Computed values

In7GaAl2P8Sb2 (#6)
functional: MS0
remark: doubtful: it includes the strain energy of another functional's geometry
In4AlP4Sb–Ga4AlP4Sb mixing energy (R3m endmembers as reference): 9.176 meV atom⁻¹